Simulation summary

| compound | space group | functional | formation energy per atom [eV per atom] | expt. |
|---|---|---|---|---|
| Li3(SO4)Br | P63mc | DFT (PBE) | -1.80 | - |
| Al2EuTe4 | #97 | DFT (PBE) | -0.81 | - |
| NiHg2K2Se4 | #12 | r²SCAN+rVV10 | -0.56 | - |
| CaAu5Si | P4/mmm | r2SCAN meta-GGA | -0.30 | - |
| MnK2O3 | #2 | r²SCAN+U | -1.82 | - |
| AlNiPt2 | #123 | DFT (PBE) | -0.67 | - |
| Mo4Ba3O13 | #139 | r2SCAN meta-GGA | -2.51 | - |
| CrNaF4 | #5 | r²SCAN+U | -3.00 | - |
| Na3AlF6 | R3 | r2SCAN meta-GGA | -3.39 | Na3AlF6 (cryolite, P21/c): formation enthalpy = -3307.6 kJ/mol (298 K) |
| SnRh2BaSb | #107 | r2SCAN meta-GGA | -0.72 | - |
| Ti2PTe2 | #166 | r²SCAN+D4 | -1.05 | - |
| WFeHg2O6 | #2 | r²SCAN+U | -1.41 | - |
| ThCaF6 | #187 | r2SCAN meta-GGA | -4.29 | - |
| PbHf3C2 | #194 | r2SCAN meta-GGA | -0.88 | - |
| AuCuI4 | #13 | DFT (PBE) | -0.09 | - |
| La3LiO | #221 | r2SCAN meta-GGA | -1.15 | - |